Calculated properties

Task: estimate the WC result for InAl5As4P2 (P3m1) (at a pressure of 6 GPa).
Answer: median ħω of optical transitions 4.473 eV

Q: What does optB86b-vdW give for Al6NP4As (P3m1)?
A: The median ħω of optical transitions is 4.788 eV.

Q: What does rMS-RPBEl give for chalcopyrite cadmium silicon diarsenide?
A: The median ħω of optical transitions is 3.570 eV.

Task: estimate the r2SCAN+D3(BJ) result for Hf2SnS4Se2 (P3m1) (+0.75% biaxial strain in the (0001) plane).
Answer: median ħω of optical transitions 5.090 eV, energy difference ΔE with respect to the unstrained lattice 1.257 meV/atom and direction-averaged in-plane stress σip (positive for tension) 1.209 GPa

Task: estimate the mBJ result for LuHfNO2 (Imma).
Answer: median ħω of optical transitions 8.697 eV

Task: estimate the LAK result for Ca5B3O9F (Cm) ([100], [010] shear strain component = +6.75%).
Answer: median ħω of optical transitions 11.22 eV

Q: What does r2SCAN+rVV10 give for Pb2Li2STeF2 (P4mm) (in the unit cell of Ba2Li2STeF2)?
A: The median ħω of optical transitions is 4.500 eV.

Task: estimate the r2SCAN result for CuAu-ordered copper indium disulfide (-1.6% biaxial strain parallel to (001)).
Answer: median ħω of optical transitions 4.655 eV, energy difference ΔE with respect to the unstrained lattice 3.085 meV/atom and direction-averaged in-plane stress σip (positive for tension) -1.360 GPa

Task: estimate the PBEsol result for ordered Hf0.25Zr0.75O2 (P422).
Answer: median ħω of optical transitions 8.250 eV

Task: estimate the PBEsol result for HfGe2SiO8 (Pmmn).
Answer: median ħω of optical transitions 9.669 eV

Task: estimate the HSE06+BSE result for BaTiAs2O8 (P-3).
Answer: median ħω of optical transitions 7.880 eV

Q: What does GW (G0W0 from r2SCAN) give for LaAlSe2 (Cm) (at a pressure of 3 GPa)?
A: The median ħω of optical transitions is 4.766 eV.

Task: estimate the r2SCAN+D3(BJ) result for Rb2TlCl5 (I4mm).
Answer: median ħω of optical transitions 9.147 eV

Task: estimate the PBEsol result for Sr2MgCl6 (C2/m).
Answer: median ħω of optical transitions 9.086 eV

Q: What does r2SCAN+D3(BJ) give for bismuth orthogermanate (I4/mmm) ([110] axis strained uniaxially by +4.5%)?
A: The median ħω of optical transitions is 6.966 eV, the energy difference ΔE with respect to the unstrained lattice is 15.33 meV/atom and the uniaxial normal stress (compression negative) is 9.221 GPa.

Task: estimate the rev-vdW-DF2 result for ruthenium tetraoxide (C2/c) (uniaxially strained by +1.5% along [100], zero transverse strain).
Answer: median ħω of optical transitions 4.331 eV, energy difference ΔE with respect to the unstrained lattice -0.088 meV/atom and uniaxial normal stress (compression negative) 0.332 GPa